Within DFT-r2SCAN, KHgSb (#194) is found to have a crystal density of 5.78 g/cm3, a ΔE vs. competing phases of -56 meV per atom, an energy of cohesion of 1.75 eV atom⁻¹ and a total DOS at the Fermi energy of 0.03 per eV per atom.